Calculated properties

As2 Ga3 P1 (space group P3m1), +1.12% shear, axes [11̄00] and [0001]; PBEsol; mean distance to the nearest neighbour: 2.397 Å; shortest distance from Ga to its first shell of neighbours: 2.355 Å; longest distance from Ga to its first shell of neighbours: 2.450 Å
ordered Ti₀.₅Hf₀.₅SSe, freestanding sheet; PBE; mean distance to the nearest neighbour: 2.519 Å; height between the outermost atoms: 3.260 Å; lattice constant a: 3.591 Å; lattice constant b: 6.233 Å; mean distance from the Hf site to its 6 nearest neighbours: 2.621 Å
ordered Ga₀.₅Al₀.₅Bi (space group P4̄m2), +3% shear, axes [100] and [001]; PBE; mean distance to the nearest neighbour: 2.778 Å; shortest distance from Al to its first shell of neighbours: 2.776 Å; longest distance from Al to its first shell of neighbours: 2.804 Å
ordered WGe₀.₅Si₁.₅ (space group Amm2), +2% strain along [100], no Poisson relaxation; PBE; mean distance to the nearest neighbour: 2.627 Å; shortest distance from W to its first shell of neighbours: 2.629 Å; longest distance from W to its first shell of neighbours: 2.723 Å
PbGe2 (space group P-6m2), on the lattice of SnGe2; PBE; mean distance to the nearest neighbour: 2.545 Å; mean distance from the Pb site to its 4 nearest neighbours: 2.705 Å
Nb1 S2, freestanding sheet, biaxial in-plane strain ε = +3%; PBEsol; mean distance to the nearest neighbour: 2.486 Å; height between the outermost atoms: 3.052 Å; shortest distance from S to its first shell of neighbours: 2.486 Å; longest distance from S to its first shell of neighbours: 2.486 Å
ordered PtGe₀.₁₂₅Si₀.₈₇₅ (space group Pm), +4.5% shear, axes [100] and [001]; PBEsol; mean distance to the nearest neighbour: 2.419 Å; shortest distance from Ge to its first shell of neighbours: 2.447 Å; longest distance from Ge to its first shell of neighbours: 2.902 Å
Hg2Cd2SeSTe2 (space group Pmm2), on the lattice of Hg2Zn2SeSTe2; LDA; mean distance to the nearest neighbour: 2.529 Å; mean distance from the Cd site to its 4 nearest neighbours: 2.575 Å
Ni1 Ti2 (space group I4/mcm), in the Zr₂Ni lattice; r²SCAN; mean distance to the nearest neighbour: 2.700 Å; mean distance from the Ti site to its 15 nearest neighbours: 3.155 Å
Cd1 P2 (space group I4₁22), +4.5% shear, axes [110] and [001]; r²SCAN; mean distance to the nearest neighbour: 2.334 Å; shortest distance from Cd to its first shell of neighbours: 2.583 Å; longest distance from Cd to its first shell of neighbours: 2.689 Å
ordered Mg₀.₅Cd₀.₅S (space group P3m1), in the MgCdSe₂ lattice; PBE; mean distance to the nearest neighbour: 2.617 Å; mean distance from the S site to its 4 nearest neighbours: 2.641 Å
Sr2NI (space group R-3m), on the lattice of Ba2NI; PBEsol; mean distance to the nearest neighbour: 2.988 Å; mean distance from the Sr site to its 3 nearest neighbours: 2.757 Å
Ag1 Cu1 O4 (space group Imma), +2% strain along [010], no Poisson relaxation; PBE; mean distance to the nearest neighbour: 1.960 Å; shortest distance from O to its first shell of neighbours: 1.886 Å; longest distance from O to its first shell of neighbours: 2.086 Å
YIn5N6 (space group C2/m), on the lattice of YSc5N6; PBE; mean distance to the nearest neighbour: 2.266 Å; mean distance from the In site to its 6 nearest neighbours: 2.289 Å
Sc6GaN7 (space group R-3m), on the lattice of Sc6InN7; PBE; mean distance to the nearest neighbour: 2.265 Å; mean distance from the Ga site to its 6 nearest neighbours: 2.222 Å
Cl1 In1 O1, freestanding sheet, biaxial in-plane strain ε = +2.4%; PBE; mean distance to the nearest neighbour: 2.332 Å; height between the outermost atoms: 5.562 Å; shortest distance from O to its first shell of neighbours: 2.211 Å; longest distance from O to its first shell of neighbours: 2.266 Å
Mn3GaN (space group Pm-3m), +1.8% shear strain between [110] and [001]; PBE; mean distance to the nearest neighbour: 2.039 Å; shortest distance from Mn to its first shell of neighbours: 1.886 Å; longest distance from Mn to its first shell of neighbours: 1.886 Å
Pt3 Zn1 (space group Pm3̄m), in the Ag₃Zn lattice; PBE; mean distance to the nearest neighbour: 2.890 Å; mean distance from the Pt site to its 12 nearest neighbours: 2.890 Å
Bi2CSe (space group Cm), on the lattice of Bi2CTe; PBE; mean distance to the nearest neighbour: 2.545 Å; mean distance from the Se site to its 6 nearest neighbours: 3.213 Å
ordered Ge₀.₅Si₁.₅C₃ (space group Cm), +2.4% biaxial strain parallel to (010), zero out-of-plane strain; r²SCAN; mean distance to the nearest neighbour: 1.748 Å; shortest distance from C to its first shell of neighbours: 1.566 Å; longest distance from C to its first shell of neighbours: 1.694 Å
Al1 Ga1 N1 P1 (space group P3m1), in the GaAlNAs lattice; PBE; mean distance to the nearest neighbour: 2.124 Å; mean distance from the P site to its 4 nearest neighbours: 2.349 Å
Ba1 O6 Pb1 Ti2 (space group Pmm2), in the SrPbTi₂O₆ lattice; PBE; mean distance to the nearest neighbour: 2.014 Å; mean distance from the Ba site to its 8 nearest neighbours: 2.768 Å
O12 Ru2 Sr6 Zn1 (space group C2/m), +2.25% biaxial strain parallel to (001), zero out-of-plane strain; PBE; mean distance to the nearest neighbour: 2.134 Å; shortest distance from Zn to its first shell of neighbours: 2.082 Å; longest distance from Zn to its first shell of neighbours: 2.154 Å
As1 Cl1 V1, freestanding sheet, in the VAsBr lattice; PBE; mean distance to the nearest neighbour: 2.497 Å; height between the outermost atoms: 2.970 Å; mean distance from the Cl site to its 3 nearest neighbours: 2.540 Å